Calculated properties

We ran HSE06 on LiScCu2Sb2 (lithium scandium copper antimonide) [P-4m2, no. 115] and found that its cell volume per atom is 19.3 A^3/atom. We ran HSE06 on F1 Lu1 O3 Se1 [P21/m, no. 11] and found that its high-frequency dielectric constant is 2.73, its lowest optical phonon frequency ω_opt(Γ) is 49 cm⁻¹ and its max. Gamma-point phonon frequency (incl. LO/TO splitting) is 934 cm⁻¹.